crystal, method, CBO (AlAs − AlP) [eV], VBO (AlP − AlAs) [eV], computed band gap of AlP [eV], computed band gap of AlAs [eV]
"AlP/AlAs, pseudomorphic on GaAs0.4P0.6(110)", HSE06 with spin–orbit coupling, 0.0964, -0.671, 2.19, 1.62